First-principles data

The reaction Ga(CH3)3(g) → Ga(CH3)2* + CH3* (dissociative adsorption; Ga(CH3)2 goes to the N atom and CH3 to the Ga atom) at two bonded surface atoms (bare Ga and bare N) on clean (10-10)-oriented GaN surface (lateral cell area of 1.32 nm²) was studied in RPBE//r2SCAN+rVV10 (remark: not checked against measurements), where its adsorption energy before reaction (negative if bound) equals -0.15 eV and its reaction energy (from the separated reactants to the product) equals -1.19 eV.

The reaction N-H* + SiH2I2 → N-SiHI2* + H2 (first ligand exchange) on β-Si3N4(0001) surface with 6.0 NH2/nm² and 6.0 NH/nm² (lateral cell size 1.50 nm²) was studied in HSE06-D3(BJ)//r2SCAN+rVV10 (remark: not checked against measurements), where its adsorption energy before reaction (negative if bound) equals -0.88 eV, its reaction energy (from the separated reactants to the separated products) equals -1.20 eV, its reaction energy (from the separated reactants to the adsorbed products, before desorption) equals -1.28 eV and its desorption energy of the gaseous product equals 0.08 eV.

The etch step (*Ge)2(*GeH)SiF + HF(g) → (*Ge)(*GeH)SiF2 + *GeH (HF breaking the Si-Ge back bond; Ge in place of three of the site's Si neighbours) on mono-H-terminated Si(100)-(2×1) (one H bonded to each dimer atom) (A = 1.18 nm² per surface cell) was studied in rev-vdW-DF2//r2SCAN+rVV10 (remark: not checked against measurements), where its adsorption energy before reaction (negative if bound) equals -0.32 eV and its reaction energy (from the separated reactants to the product) equals -0.63 eV.

Within rev-vdW-DF2//r2SCAN+rVV10, the etch step (*O)HfF3 + HF(g) → *OH + HfF4(g) (HF breaking the last Hf-O back bond; once the site has reacted with 2 HF; Hf in place of the reacting Si atom; the site also has a dative bond to *OH) on single-silanol-terminated (101) surface of α-cristobalite SiO2 with a hydroxyl density of 4.9 nm⁻² (1.63 nm² slab model) (remark: not checked against measurements; the reference surface relaxed to a lower form) is found to have an adsorption energy before reaction (negative if bound) of -0.69 eV, a reaction energy (from the separated reactants to the separated products) of 0.69 eV, a reaction energy (from the separated reactants to the separated products, at the best site found) of 0.57 eV, a reaction energy (from the separated reactants to the adsorbed products, before desorption) of -0.65 eV and a desorption energy of the gaseous product of 1.34 eV.